DFT results

With TASK, we obtain for H interstitial near the Al₂O₃–Ge(001) interface (0.2 Å into the Ge from interface 1, the upper (001) face of Ge against Al2O3, bonded to 1 O at charge +1, bonded to 1 Ge at charge -1) (remark: one site in one model; shallow levels aren't counted; its depth differs with its charge) a stable charge state at the Ge VBM of 1 e and a q at EF = E_CBM of Ge of -1 e.

Calculations on a normal Ge–Ge bond carrying an added F atom close to the Ge(001)/GeO₂ interface (at a depth of 1.1 Å in the Ge from interface 1) with TASK (remark: one site in one model; shallow levels aren't counted) yield a stable charge state at the Ge VBM of 1 e and a q at EF = E_CBM of Ge of -1 e.

With HISS, we obtain for interstitial H near the interface of pseudomorphic Ge on Si(001) (4.1 Å on the Si side of interface 1, coordinated by 2 Si at charge +1 and by 1 Si at charge -1) (remark: one site in one model; shallow levels aren't counted; its depth differs with its charge) a stable charge state at the Ge VBM of 1 e and a q at EF = E_CBM of Ge of -1 e.

Calculations on V_O near the HfO₂/Ge(001) interface (defect 3.4 Å deep in amorphous HfO₂ from its interface (no. 1) with the top surface of (001)-oriented Ge, at a site bound to 3 Hf) with hybrid DFT (HSE06) (remark: one site in one model; shallow levels aren't counted; includes a wider rearrangement of the stack; the defect moves or rebonds away from this site; a lower structure may be missing) yield a stable charge state at the Ge VBM of 2 e and a q at EF = E_CBM of Ge of 0.00 e.

Calculations on a Ge monovacancy near the interface between SiO₂ and Ge(001) (0.8 Å into the Ge from interface 1, at a site bonded to 2 Ge + 2 O) with HISS (remark: one site in one model; shallow levels aren't counted; a nearby site is lower; a lower state of another sort isn't counted; includes a wider rearrangement of the stack; the carrier is trapped on other atoms nearby) yield a stable charge state at the Ge VBM of 0.00 e and a q at EF = E_CBM of Ge of -2 e.